stibnite Sb2S3, point defect H_S, at the 4c position, 3 × Sb at ⟨d⟩ = 2.75 Å / r2SCAN+rVV10 with HSE06 band edges (remark: this method missed its lab check) / (1+/1-) transition level above the valence band 1.26 eV / (1+/1-) transition level below the conduction band 0.57 eV
the Σ17 (530)[001] symmetric tilt grain boundary in diamond-cubic Ge / PBEsol (remark: not checked against measurements) / grain-boundary energy, γGB 0.468 J/m²
atomic N adsorbed on GaN(10-10), with one OH on each top Ga and one H on each top N, coverage of 1.01 × 10¹⁴ cm⁻² / rev-vdW-DF2//r2SCAN+rVV10 (remark: not checked against measurements; at best metastable, as a reacted form is lower in r2SCAN+rVV10; a bond of the surface opens) / adsorbate binding energy Eb (more negative = stronger binding) -1.41 eV / adsorption energy E_ads, with ½ E(N2) as the adsorbate reference 3.75 eV
the first transition state in the aqueous oxidation of the Ge-Si bond of GeH(SiH3)(OH)-SiH3 (a cluster model of SiGe) by peracetic acid with HF, 3 further explicit waters, etchant at 1 mol/L, its parts already together, multistep oxidation; at this point: Si-O forms and 3 H transfers / B3LYP-D4/C-PCM / internuclear distance of the scissile Ge–Si bond to the leaving group 2.406 Å / imaginary frequency magnitude 143 1/cm
the gas-phase dissociative electron attachment e⁻ + MoO2H(iPr-amd) → Mo(O)H(iPr-amd) + O⁻, iPr-amd: N,N'-diisopropylacetamidinato / r2SCAN-D4//ωB97X-D3(BJ) (remark: not checked against measurements; a ground state's spin is unsure) / thermodynamic threshold (T = 0 K) 5.09 eV
I_ad on free-standing ML 2H-MoSe2 / r2SCAN+rVV10 / charge state with the lowest formation energy at midgap EF 0.00 e
BSG oxide with a 4:15 B-to-Si atomic ratio (simulation cell Si30B8O72), one He atom / r2SCAN on r2SCAN+rVV10 geometries (remark: not checked against measurements; the glass is a bond-switching model) / median activation energy of permeability for 5 model cells (peak of the lowest-barrier path across the glass, gas-phase reference) 0.25 eV / migration barrier from the lowest-energy site to the highest saddle point on the most favorable path through the glass, median across 5 simulation cells 0.26 eV
clean surface of Al2O3 in the amorphous phase, Zr atom (in Cl3Zr; bonded to 3 Cl, and to 2 O of the surface) of reacted ZrCl4 (split into Cl3Zr (on Al and O) and Cl (on Al)), coverage 0.90 × 10¹⁴ cm⁻² / r2SCAN on r2SCAN+rVV10 geometries (remark: one small patch, and a learned potential made the glass; other products may be lower) / ground-state QTAIM charge of Zr 2.45 e / QTAIM charge of Zr in the presence of the core hole, including the hole's charge 2.41 e / number of electrons gained by the adsorbate on core-hole formation from Bader analysis, which overestimates the charge transfer 0.40
wet-etch step in which aqueous H2F3⁻ breaks the Si-O bond of the SiO2 cluster model Si(OH)F2-OSiH3, 3 added explicit waters, c(etchant) = 1 mol/L, along the associative path / ωB97M-V/C-PCM//B3LYP-D4 (remark: this method missed its lab check) / ΔG of the first intermediate (adduct) vs. separated reactants at 25 °C 4.9 kJ/mol
rutile (TiO2), Ga_Ti–Al_Ti complex, charge -1, spin 1/2, about C1 symmetry, nucleus: Ti with 6 O at 1.82 to 2.19 Å, 2.19 Å from the atom with the most spin / r2SCAN on HSE06 geometries (remark: this charge is never the stable one; in a test radical the isotropic part was over 25% off the all-electron value) / ⁴⁷Ti Fermi contact term a_iso 3.20 MHz / A_dip(⁴⁷Ti) (A∥ = A_iso + 2A_dip) -0.19 MHz
a-SiO2 terminated by OH at an areal density of 4.1 nm⁻², band of the C-H stretch of CH bonded to two C and Hf (5 modes per cell) at the reacting site after the step O-H* + (O)2Hf(C5H5)(NMe2)* → (O)3Hf(C5H5)* + HNMe2 (earlier: HfCp(NMe2)3 binds at O-H and loses NMe2 as HNMe2, then the grafted group loses NMe2 as HNMe2 to another O-H), 1.5 nm² supercell / r2SCAN+rVV10 (remark: one small patch, and a learned potential made the glass; the product may have lower forms) / mean length of the bonds involved in the stretch 1.081 Å / interatomic force constant along the bond axis, from the Cartesian Hessian 33.8 eV/Å²
gas-phase protolysis Co(EtCp)2 + HCOOH → Co(EtCp)(HCOO) + EtCpH, EtCpH: 1-ethylcyclopentadiene / ωB97M-V//ωB97X-D3(BJ) (remark: this method missed its lab check on activation energies; part of the path wasn't followed, so the barrier may be higher) / ΔH‡(298 K) relative to separated reactants on the doublet surface 79.3 kJ/mol